Rb2Sn2Cl3I3 [Pmmm] | DFT-PBE | maximum first-shell bond length around rubidium: 4.976 angstrom
monoclinic Rb6ClBr5 [C2/m], +0.5% biaxial strain in the (100) plane | DFT (r2SCAN) | maximum first-shell bond length around rubidium: 4.177 angstrom | (100) out-of-plane strain: -0.319 %